- bare TiN(100), reaction [C2H3O2]* + Hf(NMe2)4 → NMe2* + [C2H3O2]Hf(NMe2)3* (Hf(NMe2)4 = tetrakis(dimethylamido)hafnium) at a full inhibitor layer of acetic acid (bound by AcOH → C2H3O2* + ½ H2; 5.6 per nm²), less one molecule per cell,, 1.78 nm² cell, gas at 10 Pa: transition-state theory on rev-vdW-DF2//r2SCAN+rVV10 (remark: not checked against measurements; its electronic state is in doubt; the product can fall back, so it assumes a further step that takes 1 s; with estimated vibrations) log10 of the net rate per site in s⁻¹, ignoring competing reactions (150 °C) -19.4, log10 of the net rate per site in s⁻¹, ignoring competing reactions (250 °C) -19.6, log10 of the net rate per site in s⁻¹, ignoring competing reactions (350 °C) -19.8
- vitreous Al$_3$O$_3$N, reaction Al-O + H2O → Al-OH + H-O of one molecule with one Al-O bond, at one 1.77 Å bond picked for a low product, with the attacked Al bonded to 3 O and 1 N, and the leaving O to 3 Al at angles of 92° and 134° to the bond: rev-vdW-DF2 on r2SCAN+rVV10 geometries (remark: the same calculation in r2SCAN+rVV10 missed its lab check on reaction energies; a learned potential made the glass; other bonds change too; the search is unsure in glasses with a metal; the molecule splits at another bond first) reaction energy (from the free gas and the empty glass, negative if favourable) -0.65 eV
- (112) ZrAl$_3$ surface (I4/mmm), outer planes as cut: Al2/Zr/Al/Al2 at depths of 0.0/0.6/0.7/1.3 Å, axes: 4.0 × 4.0 × 17.3 Å: optB88-vdW//rev-vdW-DF2 (remark: not checked against measurements) work function 4.29 eV; vs experiment: ZrAl3 (phase not stated): work function = 3.31 eV (1400 K, approximate)
- monoclinic ZrO$_2$, Mo replacing Zr (Mo$_\text{Zr}$), N↑ − N↓ equivalent to 2 μB at q = 0 and 3 μB at q = -1: hybrid DFT (HSE06) (remark: the host also self-traps holes; such values missed their lab check) emission width at 0 K (hole capture at charge -1) 0.50 eV
- gas-phase DEA reaction NbF$_4$ + e⁻ → NbF$_3$ + F⁻: ωB97M-V//ωB97X-D3(BJ) (remark: not checked against measurements; a ground state's spin is unsure) thermochemical threshold energy at 0 K 2.35 eV
- beta-Si3N4 (P63/m), Fe on Si's site, net spin 4 μB at charge 0 and 5 μB at charge -1: HISS (remark: the spin is unsure; may be a broken-symmetry spin state; such values missed their lab check) vertical emission energy if radiative (electron capture at charge 0) 4.59 eV, vertical photoionization energy (electron release from charge -1) 6.29 eV, vertical emission energy if radiative (hole capture at charge -1) 0.34 eV, vertical photoionization energy (hole release from charge 0) 2.04 eV
- (2×2)-O_hcp/Ru(0001) at θ_O = 0.25, surface Ru atom (bonded to 9 Ru, and to N of the adsorbate; 1.2 Å below the adsorbate-free surface's top heavy atom) beside the adsorbed product of the step NH3 → NH2* + H* (NH3 dissociates at a bond to H), surface coverage 0.99 nm⁻²: r2SCAN ΔSCF on r2SCAN+rVV10 geometries (remark: the product may have lower forms) core-level Ru 3d5/2 binding energy (from the Fermi level, calibrated to one measured line) 279.79 eV, core-level Ru 3d5/2 binding-energy shift (relative to the substrate's own line) -0.21 eV, initial-state part of the Ru 3d5/2 shift (relative to the substrate's own line) -0.18 eV, final-state (screening) part of the Ru 3d5/2 shift (relative to the substrate's own line) -0.03 eV
- gas-phase dissociative electron attachment e⁻ + Zr(OMe)2 → Zr(OMe)⁻ + OCH3: B2GP-PLYP-D3(BJ)//ωB97X-D3(BJ) (remark: not checked against measurements; a ground state's spin is unsure; spin-contaminated) thermochemical threshold energy at 0 K 4.75 eV